Sr5Mn5O13 in No. 83, (110) face; DFT-r2SCAN; semilocal ionisation energy: 3.44 eV; semilocal electron affinity: 2.70 eV